Q: What does r²SCAN give for Ta$_{6}$AlSiC$_{4}$ (space group P$\bar{6}$m2)?
A: The volume is 13.0 Å³/atom.

Q: What does GGA-PBEsol give for Ni$_{2}$GeSi (space group P2$_{1}$/m) (+2.4% biaxial strain in the (001) plane)?
A: The lattice constant a is 5.354 Å, the lattice constant b is 3.452 Å, the lattice constant c is 5.515 Å, the density is 7.107 g/cm³, the mean distance to the nearest neighbour is 2.308 Å and the shortest distance from Si to its first shell of neighbours is 2.283 Å.

Task: estimate the GGA-PBEsol result for InAl$_{3}$C$_{3}$ (space group P$\bar{6}$m2) (+0.75% uniaxial strain along [1-100]).
Answer: density of states within about 0.2 eV of the Fermi level 0.267 states/eV per atom, energy relative to the unstrained cell 0.312 meV/atom and uniaxial stress, positive in tension 1.023 GPa

Task: estimate the GGA-PBE result for Fe$_{2}$Ni (space group Cmcm).
Answer: density of states within about 0.4 eV of the Fermi level 0.933 states/eV per atom, spin polarisation near the Fermi level -38.64 %, largest spin moment on one atom 2.575 μB and energy relative to the I4/mmm order 18.25 meV/atom